Relaxed structures from a DFT study of Mg on Ga's site near the interface of amorphous Al2O3 on amorphous InGa3Zn2O8

They can include metastable forms and reference structures, such as a clean host or a free molecule. Learned potentials proposed many of the starting structures, and made any amorphous part.

A periodic cell (Al52Ga29In10MgO158Zn20, net moment 1 μB), relaxed in r2SCAN:
270
Lattice="11 0 0 0 11 0 0 0 25.3497" pbc="T T T"
Ga 8.361 3.899 0.231
O 7.866 9.375 0.224
O 0.278 9.9 0.283
In 2.508 3.896 0.436
Zn 7.573 0.332 0.722
Zn 3.599 0.668 0.684
O 5.605 7.186 0.728
Ga 9.581 9.084 0.928
Ga 5.536 5.229 0.965
Ga 3.425 7.334 1.01
O 5.785 3.189 1.21
O 3.677 5.463 1.16
O 8.941 5.457 1.16
In 10.974 6.183 1.248
O 1.505 7.721 1.196
O 8.972 2.812 1.612
O 2.981 2.281 1.674
Zn 10.917 2.858 1.698
O 3.283 10.091 1.726
O 0.352 0.977 1.769
Zn 1.43 9.701 1.907
O 8.976 10.549 2.136
O 6.267 0.343 2.177
O 0.779 4.454 2.319
O 9.854 7.788 2.322
Ga 6.027 2.086 2.619
O 5.993 5.503 2.804
Zn 8.289 6.391 2.771
O 3.915 7.806 2.785
O 7.246 7.987 3.102
Ga 10.277 0.368 3.17
Zn 8.687 3.656 3.282
Ga 5.608 7.281 3.338
Ga 2.807 1.998 3.455
Ga 3.833 9.847 3.452
In 7.275 10.004 3.471
O 0.366 9.818 3.603
O 7.268 2.441 3.942
O 4.633 2.526 3.86
Zn 4.757 4.561 3.901
O 0.936 6.708 3.86
Ga 10.693 8.059 3.959
O 2.841 0.33 4.128
Ga 1.25 4.803 4.074
O 9.993 1.855 4.283
O 8.707 5.224 4.306
Zn 2.775 7.128 4.334
O 5.405 9.747 4.387
O 1.739 2.941 4.571
O 3.094 5.204 4.676
O 8.659 10.669 4.92
O 2.94 8.905 5.042
Zn 1.587 10.334 5.141
Ga 8.292 1.507 5.216
O 5.149 7.211 5.168
Ga 5.472 2.43 5.561
O 5.885 4.243 5.618
O 9.999 7.97 5.625
O 0.499 4.69 5.817
Zn 10.685 2.899 5.867
Ga 4.614 8.846 5.98
O 6.631 1.114 6.096
In 7.792 4.969 6.208
Zn 4.78 5.842 6.401
O 8.735 2.848 6.506
In 2.421 3.851 6.524
Zn 10.722 6.314 6.599
O 4.023 2.425 6.72
In 9.104 9.553 6.691
O 0.508 10.274 6.681
O 4.522 10.441 6.987
O 7.064 9.145 7.185
O 0.941 2.454 7.437
O 1.341 7.036 7.428
Ga 6.3 10.798 7.404
O 9.172 5.703 7.497
O 6.296 5.993 7.64
O 3.621 5.085 7.736
Zn 1.456 0.563 7.771
O 4.201 8.039 7.791
Ga 0.826 8.715 7.761
O 8.817 0.234 8.084
Ga 4.412 1.914 8.435
O 10.082 8.776 8.442
In 8.032 2.225 8.498
O 6.111 1.191 8.679
Zn 2.867 6.694 8.705
Ga 3.837 9.783 8.669
In 6.171 7.814 8.772
O 3.126 0.727 8.878
Ga 5.423 4.822 8.941
O 1.994 9.538 8.865
O 7.11 4.006 9.1
Ga 0.361 2.748 9.209
Zn 8.739 5.151 9.286
O 9.642 3.225 9.549
O 4.472 3.293 9.64
O 5.499 9.724 9.583
O 0.236 0.876 9.672
O 1.6 3.957 9.841
Ga 9.574 10.947 9.785
O 4.832 6.296 9.947
Ga 9.478 7.908 9.945
O 7.755 7.296 9.996
Zn 1.885 0.04 10.352
O 10.04 6.225 10.381
Zn 6.263 0.276 10.536
O 8.194 1.016 10.561
O 2.062 6.929 10.581
Ga 3.077 3.337 10.832
O 9.844 9.494 10.95
In 0.725 5.405 11.2
O 3.012 9.8 11.259
O 2.419 1.735 11.479
In 9.169 2.564 11.693
Ga 4.489 6.306 11.768
Ga 2.228 8.281 11.85
Zn 7.874 6.344 11.853
O 5.277 1.076 11.989
O 10.946 3.583 12.083
O 3.562 4.64 12.055
O 8.194 4.456 12.16
Zn 3.684 0.165 12.472
O 6.097 6.823 12.453
O 10.329 1.013 12.773
Ga 1.091 1.506 12.791
Ga 9.922 9.122 12.815
O 3.543 7.481 12.917
O 8.591 7.872 12.896
O 0.696 8.359 12.986
O 0.694 5.668 13.301
O 2.014 0.034 13.487
Ga 6.282 1.548 13.452
Mg 6.778 8.437 13.525
O 8.11 2.063 13.646
O 6.051 3.48 13.641
Zn 4.23 4.051 13.752
O 6.612 10.441 13.804
Al 7.812 4.018 13.859
Al 0.171 4.085 13.858
O 1.378 2.784 14.015
Al 0.756 7.095 14.274
O 9.736 10.03 14.418
Ga 9.475 0.931 14.584
O 9.543 4.04 14.591
Al 3.816 7.511 14.743
O 7.497 5.576 14.787
O 4.238 5.692 14.945
O 5.747 7.652 15.101
O 3.418 9.296 15.088
Al 2.062 10.473 15.133
O 5.567 1.421 15.253
O 2.161 6.847 15.256
O 10.374 7.301 15.319
O 3.325 3.441 15.511
Al 6.529 10.935 15.467
Al 5.888 5.846 15.606
Al 8.802 6.5 15.674
Al 1.536 2.526 15.798
O 0.863 4.317 15.831
Al 2.585 5.154 15.821
O 10.588 1.924 15.875
Al 9.976 9.014 15.924
O 8.168 0.36 16.007
O 2.345 0.959 16.038
O 8.289 8.227 16.037
O 0.72 9.671 16.027
Al 4.83 2.749 16.206
Al 9.873 3.592 16.37
O 5.848 4.183 16.488
O 5.777 9.815 16.553
Al 6.622 8.219 16.72
Al 4.113 9.341 16.732
O 8.168 2.914 16.95
O 9.07 5.222 16.919
O 4.15 7.651 17.089
O 6.765 6.397 17.172
Al 7.386 4.478 17.339
Al 8.084 1.268 17.519
O 2.66 5.316 17.581
O 2.977 10.21 17.645
O 4.379 2.007 17.705
O 1.643 2.591 17.758
Al 1.216 9.644 17.758
Al 2.779 1.044 17.909
O 10.279 9.148 18.108
O 10.428 3.501 18.184
Al 2.945 6.98 18.155
O 1.491 7.979 18.231
O 6.63 0.66 18.329
Al 1.298 4.357 18.336
O 9.467 0.867 18.538
Al 0.036 1.834 18.53
O 6.961 8.568 18.45
O 1.003 0.236 18.574
O 0.232 5.756 18.602
Al 9.566 5.084 18.942
Al 7.353 6.866 18.92
Al 10.85 7.466 18.95
O 7.612 4.806 19.074
O 9.099 6.893 19.089
Al 5.223 1.592 19.228
Al 6.482 10.094 19.352
Al 9.553 10.271 19.351
O 3.487 0.948 19.682
O 4.846 9.367 19.682
O 3.544 6.809 19.791
O 6.063 2.939 20.141
O 1.985 4.257 20.07
O 6.062 6.467 20.084
O 0.582 1.917 20.246
O 8.05 10.09 20.232
Al 1.095 0.168 20.471
Al 6.255 4.726 20.516
O 5.813 0.489 20.627
Al 4.993 7.832 20.642
O 2.209 9.753 20.597
O 9.88 4.716 20.67
O 0.283 7.519 20.678
Al 3.885 10.493 20.685
Al 3.032 5.503 20.831
O 10.544 10.338 20.774
Al 1.404 3.046 21.251
O 4.466 4.622 21.4
Al 6.664 1.842 21.488
Al 0.128 5.846 21.529
Al 1.825 8.165 21.537
O 6.346 8.577 21.647
O 1.883 6.259 21.932
O 3.686 8.2 21.898
Al 7.705 9.586 21.9
O 8.346 2.355 21.979
O 7.283 4.894 22.031
Al 8.971 4.224 22.145
O 1.109 0.419 22.272
O 2.781 2.464 22.263
O 0.493 3.983 22.4
O 4.013 10.94 22.494
Al 10.727 10.192 22.592
Al 4.222 3.412 22.673
O 9.194 9.067 22.72
O 9.864 6.046 22.764
O 7.197 0.105 22.862
O 5.713 2.473 22.854
O 0.913 8.842 23.042
Al 2.577 0.836 23.052
O 5.089 6.4 23.438
Al 8.533 1.368 23.469
Al 6.664 5.771 23.451
Al 4.291 7.919 23.5
Al 5.47 10.814 23.539
Al 9.327 7.483 23.552
O 10.036 0.485 23.879
O 9.323 3.778 23.948
Al 0.089 3.971 24.078
O 7.659 7.117 24.052
O 5.461 9.151 24.157
O 4.105 3.503 24.434
O 2.959 8.018 24.648
O 2.156 0.558 24.705
Al 5.759 2.608 24.775
O 6.692 4.582 24.831
Al 1.13 8.394 24.787
O 5.17 0.877 24.909
O 7.587 1.923 24.873
O 0.97 5.173 25.001
O 10.343 7.705 24.991
O 0.558 2.6 25.094
Al 6.654 8.198 25.079
Al 0.447 0.755 25.241

A periodic cell (Al52Ga29In10MgO158Zn20, net moment 1 μB), relaxed in r2SCAN:
270
Lattice="11 0 0 0 11 0 0 0 25.3497" pbc="T T T"
Ga 8.361 3.9 0.236
O 7.863 9.372 0.234
O 0.279 9.902 0.285
In 2.509 3.899 0.439
Zn 7.562 0.325 0.716
Zn 3.601 0.674 0.682
O 5.62 7.194 0.767
Ga 9.583 9.083 0.931
Ga 5.538 5.229 0.964
Ga 3.426 7.337 1.007
O 5.786 3.183 1.212
O 3.681 5.467 1.162
O 8.944 5.455 1.173
In 10.976 6.184 1.247
O 1.506 7.723 1.197
O 8.97 2.813 1.62
O 2.985 2.285 1.68
Zn 10.915 2.863 1.696
O 3.289 10.101 1.732
O 0.357 0.982 1.765
Zn 1.439 9.703 1.902
O 8.982 10.546 2.143
O 6.271 0.34 2.183
O 0.783 4.456 2.321
O 9.863 7.788 2.331
Ga 6.033 2.083 2.622
O 6.002 5.491 2.806
Zn 8.303 6.39 2.786
O 3.918 7.815 2.784
O 7.26 7.982 3.132
Ga 10.289 0.369 3.162
Zn 8.68 3.661 3.286
Ga 5.615 7.275 3.311
Ga 2.814 2 3.46
Ga 3.845 9.851 3.454
In 7.285 10.001 3.473
O 0.38 9.824 3.606
O 4.641 2.527 3.868
Zn 4.774 4.561 3.915
O 0.959 6.711 3.867
O 7.27 2.432 3.953
Ga 10.716 8.061 3.96
O 2.858 0.333 4.137
Ga 1.262 4.806 4.073
O 10.003 1.844 4.285
O 8.718 5.22 4.323
Zn 2.802 7.124 4.338
O 5.415 9.759 4.397
O 1.742 2.939 4.577
O 3.104 5.194 4.686
O 8.659 10.661 4.937
O 2.951 8.902 5.052
Zn 1.601 10.33 5.138
Ga 8.309 1.503 5.221
O 5.142 7.205 5.151
Ga 5.488 2.429 5.564
O 5.904 4.24 5.633
O 10.047 7.984 5.638
O 0.519 4.699 5.821
Zn 10.707 2.904 5.851
Ga 4.63 8.839 5.975
O 6.649 1.121 6.118
In 7.817 4.961 6.234
Zn 4.82 5.846 6.412
O 8.762 2.843 6.509
In 2.444 3.865 6.525
Zn 10.74 6.315 6.606
O 4.033 2.42 6.724
In 9.116 9.544 6.695
O 0.562 10.282 6.709
O 4.545 10.42 7.006
O 7.084 9.133 7.205
O 0.957 2.47 7.434
Ga 6.323 10.791 7.405
O 9.195 5.714 7.511
O 1.343 7.034 7.475
Zn 1.49 0.601 7.747
O 6.326 5.998 7.651
O 3.656 5.083 7.755
O 4.233 8.019 7.8
Ga 0.848 8.727 7.778
O 8.82 0.225 8.084
Ga 4.423 1.895 8.435
In 8.042 2.208 8.496
O 10.1 8.79 8.453
O 6.113 1.164 8.695
Zn 2.892 6.705 8.664
Ga 3.863 9.754 8.685
In 6.213 7.803 8.783
O 3.129 0.7 8.868
Ga 5.468 4.803 8.946
O 2.035 9.448 8.939
O 7.14 3.986 9.075
Ga 0.368 2.742 9.205
Zn 8.788 5.136 9.295
O 9.655 3.223 9.549
O 4.489 3.275 9.645
O 5.511 9.689 9.624
O 0.246 0.864 9.655
O 1.621 3.945 9.822
Ga 9.579 10.947 9.789
O 4.95 6.277 9.991
O 7.799 7.254 10.024
Ga 9.517 7.899 9.951
Zn 1.884 0.008 10.34
O 10.163 6.242 10.347
Zn 6.264 0.273 10.557
O 8.2 1.017 10.559
O 2.322 6.852 10.719
Ga 3.079 3.285 10.817
O 9.85 9.491 10.957
In 0.786 5.365 11.221
O 3.027 9.812 11.297
O 2.405 1.703 11.47
In 9.161 2.591 11.692
Ga 4.165 6.318 11.674
Zn 7.901 6.323 11.856
Ga 2.224 8.341 11.937
O 5.26 1.09 11.993
O 10.995 3.535 12.079
O 8.192 4.452 12.146
O 3.467 4.593 12.067
O 5.965 6.81 12.341
Zn 3.659 0.206 12.501
O 10.297 1.012 12.771
Ga 1.054 1.528 12.775
Ga 9.882 9.124 12.82
O 8.527 7.891 12.873
O 3.508 7.5 12.999
O 0.656 8.34 12.982
O 0.683 5.654 13.305
O 1.971 0.039 13.486
Ga 6.254 1.585 13.46
Mg 6.764 8.506 13.529
O 8.086 2.072 13.645
O 6.02 3.495 13.657
Al 7.792 4.022 13.828
Zn 4.208 4.058 13.758
O 6.599 10.463 13.8
Al 0.163 4.067 13.862
O 1.374 2.77 14.03
Al 0.737 7.08 14.282
O 9.713 10.028 14.418
Ga 9.452 0.938 14.579
O 9.528 4.039 14.584
O 7.473 5.594 14.744
Al 3.789 7.515 14.821
O 4.215 5.689 14.963
O 5.742 7.638 15.048
O 3.392 9.317 15.1
Al 2.033 10.485 15.134
O 5.541 1.419 15.258
O 2.125 6.837 15.283
O 10.345 7.302 15.305
O 3.306 3.439 15.523
Al 6.513 10.947 15.466
Al 5.875 5.831 15.601
Al 8.776 6.497 15.66
Al 1.518 2.52 15.808
O 0.841 4.311 15.833
Al 2.562 5.142 15.829
O 10.569 1.921 15.873
Al 9.96 9.016 15.925
O 8.152 0.359 16.007
O 8.272 8.23 16.026
O 0.698 9.675 16.03
O 2.33 0.958 16.051
Al 4.813 2.75 16.212
Al 9.855 3.59 16.364
O 5.84 4.18 16.491
O 5.763 9.803 16.53
Al 6.615 8.219 16.71
Al 4.094 9.366 16.739
O 9.041 5.218 16.901
O 8.153 2.906 16.955
O 4.109 7.652 17.023
O 6.743 6.403 17.155
Al 7.374 4.464 17.345
Al 8.069 1.261 17.524
O 2.647 5.313 17.586
O 4.364 2.009 17.713
O 2.96 10.213 17.666
O 1.624 2.594 17.765
Al 1.198 9.648 17.762
Al 2.762 1.047 17.922
Al 2.929 6.983 18.141
O 10.265 9.15 18.109
O 10.407 3.504 18.185
O 1.477 7.981 18.224
O 6.611 0.65 18.324
Al 1.284 4.359 18.344
O 6.941 8.566 18.442
O 9.453 0.868 18.543
Al 0.018 1.839 18.54
O 0.985 0.24 18.58
O 0.215 5.756 18.595
Al 9.553 5.086 18.946
Al 7.34 6.867 18.915
Al 10.837 7.465 18.951
O 7.601 4.811 19.071
O 9.085 6.893 19.078
Al 5.212 1.591 19.233
Al 6.47 10.089 19.363
Al 9.545 10.274 19.356
O 3.473 0.952 19.692
O 4.827 9.372 19.665
O 3.539 6.814 19.772
O 6.057 2.941 20.142
O 1.978 4.261 20.071
O 6.051 6.467 20.078
O 8.043 10.087 20.229
O 0.572 1.923 20.252
Al 1.086 0.172 20.477
Al 6.242 4.729 20.521
O 5.808 0.492 20.628
Al 4.998 7.847 20.641
O 2.195 9.753 20.598
O 9.87 4.721 20.672
O 0.272 7.522 20.675
Al 3.871 10.487 20.684
Al 3.028 5.514 20.824
O 10.535 10.346 20.78
Al 1.4 3.051 21.255
O 4.459 4.63 21.401
Al 6.658 1.844 21.491
Al 0.122 5.852 21.529
Al 1.816 8.164 21.535
O 6.336 8.578 21.646
O 1.879 6.261 21.93
O 3.68 8.195 21.892
Al 7.693 9.575 21.895
O 8.34 2.357 21.984
O 7.275 4.899 22.035
Al 8.965 4.231 22.151
O 1.105 0.42 22.277
O 2.777 2.469 22.266
O 0.487 3.987 22.401
O 4.008 10.937 22.493
Al 10.719 10.191 22.594
Al 4.217 3.42 22.677
O 9.187 9.067 22.723
O 9.86 6.05 22.766
O 7.193 0.103 22.862
O 5.709 2.482 22.855
O 0.907 8.841 23.043
Al 2.576 0.838 23.052
Al 8.526 1.359 23.467
Al 6.656 5.773 23.457
O 5.079 6.391 23.477
Al 4.291 7.915 23.494
Al 5.465 10.803 23.538
Al 9.32 7.485 23.555
O 10.033 0.484 23.883
O 9.32 3.789 23.954
Al 0.087 3.976 24.079
O 7.656 7.115 24.062
O 5.452 9.147 24.171
O 4.102 3.5 24.44
O 2.958 8.021 24.647
O 2.156 0.563 24.706
Al 5.759 2.605 24.775
O 6.694 4.581 24.838
Al 1.129 8.395 24.786
O 5.174 0.873 24.907
O 7.587 1.921 24.874
O 0.972 5.176 25.003
O 10.34 7.707 24.995
O 0.555 2.604 25.095
Al 6.648 8.196 25.086
Al 0.446 0.757 25.238

A periodic cell (Al52Ga29In10MgO158Zn20, charge -1), relaxed in r2SCAN:
270
Lattice="11 0 0 0 11 0 0 0 25.3497" pbc="T T T"
Ga 8.358 3.903 0.235
O 7.862 9.369 0.224
O 0.273 9.897 0.281
In 2.502 3.894 0.438
Zn 7.567 0.324 0.721
Zn 3.596 0.666 0.68
O 5.615 7.189 0.759
Ga 9.577 9.078 0.93
Ga 5.532 5.23 0.962
Ga 3.414 7.334 1.009
O 5.778 3.181 1.21
O 3.674 5.464 1.153
O 8.937 5.458 1.168
O 1.496 7.72 1.194
In 10.97 6.181 1.252
O 8.966 2.813 1.615
O 2.977 2.278 1.674
Zn 10.911 2.852 1.701
O 3.278 10.091 1.722
O 0.343 0.971 1.767
Zn 1.425 9.704 1.905
O 8.972 10.544 2.137
O 6.264 0.335 2.177
O 0.778 4.448 2.316
O 9.851 7.785 2.325
Ga 6.026 2.079 2.619
O 5.99 5.494 2.803
Zn 8.288 6.385 2.787
O 3.903 7.807 2.781
O 7.246 7.982 3.118
Ga 10.271 0.362 3.174
Zn 8.685 3.648 3.293
Ga 5.601 7.277 3.318
Ga 3.825 9.84 3.45
Ga 2.809 1.996 3.456
In 7.273 10 3.479
O 0.364 9.816 3.601
O 7.267 2.427 3.941
O 4.634 2.518 3.862
Zn 4.764 4.556 3.912
O 0.94 6.705 3.853
Ga 10.696 8.055 3.962
O 2.835 0.325 4.121
Ga 1.253 4.798 4.072
O 9.992 1.857 4.277
O 8.698 5.215 4.316
Zn 2.781 7.123 4.349
O 5.399 9.75 4.384
O 1.739 2.934 4.569
O 3.091 5.194 4.663
O 8.668 10.664 4.918
O 2.935 8.907 5.04
O 5.123 7.21 5.148
Zn 1.583 10.338 5.144
Ga 8.293 1.498 5.219
Ga 5.475 2.421 5.566
O 5.889 4.234 5.62
O 9.995 7.965 5.621
O 0.503 4.686 5.812
Zn 10.678 2.902 5.876
Ga 4.612 8.847 5.98
O 6.632 1.101 6.094
In 7.791 4.968 6.234
Zn 4.784 5.846 6.398
O 8.739 2.832 6.506
In 2.42 3.844 6.526
Zn 10.731 6.313 6.609
O 4.025 2.418 6.72
In 9.111 9.548 6.7
O 0.501 10.271 6.677
O 4.522 10.447 6.983
O 7.065 9.145 7.176
O 0.94 2.446 7.436
O 1.365 7.039 7.405
Ga 6.299 10.794 7.416
O 9.196 5.673 7.497
O 6.296 6.012 7.626
O 3.622 5.079 7.723
Zn 1.448 0.552 7.788
O 4.203 8.049 7.788
Ga 0.835 8.708 7.758
O 8.826 0.226 8.098
Ga 4.42 1.92 8.44
O 10.095 8.75 8.432
In 8.04 2.222 8.505
O 6.116 1.192 8.681
Zn 2.879 6.687 8.709
Ga 3.838 9.792 8.668
In 6.172 7.814 8.777
O 3.135 0.734 8.885
Ga 5.431 4.83 8.93
O 1.993 9.561 8.851
O 7.112 4.006 9.051
Ga 0.366 2.756 9.211
Zn 8.732 5.165 9.296
O 9.647 3.228 9.544
O 4.483 3.3 9.64
O 5.508 9.735 9.571
O 0.245 0.882 9.676
O 1.617 3.965 9.814
Ga 9.577 10.962 9.807
O 4.811 6.296 9.93
O 7.777 7.281 9.958
Ga 9.494 7.903 9.951
Zn 1.895 0.055 10.365
O 10.066 6.222 10.369
Zn 6.27 0.282 10.549
O 8.196 1.029 10.567
O 2.041 6.95 10.563
Ga 3.083 3.35 10.827
O 9.854 9.497 10.947
In 0.741 5.402 11.196
O 3.015 9.802 11.258
O 2.431 1.748 11.481
In 9.169 2.602 11.696
Ga 4.516 6.318 11.774
Zn 7.863 6.331 11.837
Ga 2.224 8.283 11.848
O 5.276 1.077 11.996
O 3.548 4.657 12.048
O 0.01 3.551 12.062
O 8.196 4.433 12.149
O 6.097 6.833 12.437
Zn 3.681 0.17 12.483
O 10.322 1.036 12.773
Ga 1.081 1.548 12.778
Ga 9.914 9.116 12.819
O 3.521 7.476 12.917
O 8.6 7.868 12.891
O 0.697 8.367 12.991
O 0.679 5.669 13.301
O 2.003 0.059 13.482
Ga 6.267 1.574 13.464
Mg 6.766 8.402 13.505
O 8.097 2.06 13.657
O 6.027 3.48 13.677
Zn 4.218 4.069 13.746
Al 7.795 4.028 13.831
Al 0.16 4.081 13.833
O 6.602 10.411 13.796
O 1.372 2.796 14.037
Al 0.754 7.097 14.272
O 9.738 10.041 14.416
Ga 9.466 0.94 14.579
O 9.545 4.037 14.586
Al 3.812 7.513 14.736
O 7.496 5.576 14.788
O 4.23 5.695 14.952
O 5.74 7.652 15.113
O 3.407 9.3 15.086
Al 2.05 10.482 15.124
O 5.555 1.4 15.257
O 2.155 6.846 15.259
O 10.373 7.306 15.32
Al 6.525 10.917 15.449
O 3.319 3.445 15.521
Al 5.885 5.846 15.602
Al 8.8 6.502 15.666
Al 1.532 2.531 15.81
Al 2.585 5.157 15.831
O 10.582 1.922 15.886
O 0.861 4.318 15.877
Al 9.969 9.019 15.915
O 8.159 0.353 16.006
O 2.338 0.961 16.04
O 8.287 8.227 16.041
O 0.714 9.676 16.027
Al 4.833 2.748 16.196
Al 9.876 3.597 16.364
O 5.842 4.185 16.497
O 5.771 9.819 16.559
Al 6.613 8.219 16.715
Al 4.107 9.346 16.73
O 9.069 5.225 16.917
O 8.166 2.915 16.951
O 4.143 7.66 17.099
O 6.763 6.397 17.174
Al 7.384 4.48 17.334
Al 8.078 1.267 17.512
O 2.663 5.323 17.592
O 2.972 10.213 17.648
O 4.379 2.008 17.7
O 1.64 2.587 17.768
Al 1.212 9.647 17.756
Al 2.778 1.045 17.907
O 10.274 9.15 18.114
O 10.423 3.503 18.189
Al 2.942 6.988 18.162
O 1.486 7.984 18.233
O 6.629 0.664 18.337
Al 1.286 4.363 18.319
O 6.957 8.57 18.448
O 9.46 0.868 18.538
Al 0.031 1.834 18.528
O 0.996 0.234 18.579
O 0.224 5.761 18.6
Al 9.561 5.087 18.939
Al 7.348 6.869 18.915
Al 10.843 7.47 18.95
O 7.61 4.806 19.073
O 9.092 6.894 19.094
Al 5.221 1.594 19.223
Al 6.477 10.093 19.351
Al 9.546 10.273 19.352
O 3.484 0.953 19.681
O 4.841 9.374 19.683
O 3.535 6.818 19.801
O 6.057 2.945 20.141
O 1.974 4.261 20.067
O 6.055 6.468 20.078
O 0.573 1.915 20.248
O 8.044 10.09 20.234
Al 1.087 0.167 20.471
Al 6.253 4.731 20.511
O 5.808 0.497 20.632
O 2.206 9.756 20.601
O 9.875 4.718 20.669
O 0.281 7.524 20.677
Al 5.001 7.845 20.651
Al 3.881 10.496 20.682
Al 3.024 5.505 20.83
O 10.537 10.34 20.777
Al 1.396 3.05 21.246
O 4.459 4.627 21.403
Al 6.656 1.851 21.486
Al 0.123 5.854 21.521
Al 1.825 8.162 21.534
O 6.341 8.561 21.667
O 1.876 6.252 21.939
O 3.682 8.197 21.904
Al 7.692 9.57 21.895
O 8.338 2.353 21.986
O 7.278 4.896 22.032
Al 8.97 4.232 22.149
O 1.102 0.417 22.275
O 2.774 2.465 22.261
O 0.48 3.974 22.402
O 4.008 10.94 22.494
Al 10.72 10.187 22.59
Al 4.215 3.415 22.673
O 9.188 9.063 22.72
O 9.86 6.049 22.759
O 7.191 0.093 22.869
O 5.708 2.48 22.855
Al 2.572 0.836 23.049
O 0.909 8.839 23.042
Al 8.519 1.35 23.466
Al 6.654 5.769 23.453
O 5.077 6.386 23.478
Al 4.29 7.91 23.501
Al 5.464 10.8 23.539
Al 9.318 7.481 23.552
O 10.028 0.48 23.88
O 9.316 3.793 23.954
Al 0.083 3.97 24.08
O 7.655 7.109 24.061
O 5.446 9.146 24.179
O 4.096 3.495 24.436
O 2.952 8.015 24.648
O 2.15 0.561 24.704
Al 5.755 2.603 24.775
O 6.689 4.577 24.835
Al 1.123 8.39 24.785
O 5.167 0.873 24.905
O 7.583 1.916 24.873
O 0.965 5.171 25.003
O 10.337 7.702 24.991
O 0.548 2.598 25.096
Al 6.646 8.192 25.085
Al 0.439 0.752 25.238
